{"formula": "clean Ru(0001) surface versus an a-HfO2 surface with 6.7 OH groups per nm²", "case": "initial uptake of HfCl4 after the inhibitor benzaldehyde (100 Pa; a full layer wherever it stays), at 10 Pa precursor", "xc": "transition-state theory on optB88-vdW//r2SCAN+rVV10 (no better than guessing on published processes)", "remark": "r2SCAN+rVV10 missed its lab check on sticking probabilities; first steps on ideal surfaces, not a film's selectivity; one patch of a glass that a learned potential made; the limits are for a further step that takes 1 s or no time; this approach missed its lab check on selectivity; uptake on HfO2 may be too high; uptake on Ru(0001) may be too high", "lower bound on log10 of the ratio of uptake rates, Ru(0001) to HfO2, at 150 °C": -4.1, "lower bound on log10 of the ratio of uptake rates, Ru(0001) to HfO2, at 250 °C": -6.4, "lower bound on log10 of the ratio of uptake rates, Ru(0001) to HfO2, at 350 °C": -8.1, "upper bound for the uptake rate on Ru(0001) relative to that on HfO2, as log10, at 150 °C": 0.0, "upper bound for the uptake rate on Ru(0001) relative to that on HfO2, as log10, at 250 °C": -3.9, "upper bound for the uptake rate on Ru(0001) relative to that on HfO2, as log10, at 350 °C": -4.0}
{"formula": "amorphous Ta2O5 with 4.7 OH/nm²", "case": "reaction O-H* + Zr(NMe2)4 → O-Zr(NMe2)3* + HNMe2 (first ligand exchange), 1.27 nm² surface cell", "xc": "RPBE//r2SCAN+rVV10", "remark": "not checked against measurements; one patch of a glass that a learned potential made", "ΔE_ads before reaction (negative if bound) [eV]": 0.33, "product-complex energy relative to the separated reactants (products adsorbed, not yet desorbed) [eV]": -0.08}
{"formula": "Sc,Nb-codoped polar orthorhombic HfO2 (Pca2₁) with 6.25% Sc and 6.25% Nb on the cation sites", "case": "zero external stress, one special quasi-random Hf28Sc2Nb2O64 cell, domain-wall-free switching with interchange of the spacer and polar layers", "xc": "DFT (PBEsol)", "remark": "the same calculation in r2SCAN+rVV10 missed its lab check; another path to the same state is lower; real films switch at far lower fields", "intrinsic coercive field from the maximum slope of the switching path, forward [MV/cm]": 15.3, "intrinsic coercive field for backward switching, from the steepest slope of the energy path [MV/cm]": 15.1}
{"formula": "gas-phase dissociative ionization e⁻ + Et2S2 → CH3CH2SS⁺ + C2H5 + 2 e⁻", "case": "parent molecule: diethyl disulfide", "xc": "B2GP-PLYP-D3(BJ)//ωB97X-D3(BJ)", "remark": "not checked against measurements", "thermochemical threshold at 0 K [eV]": 10.81}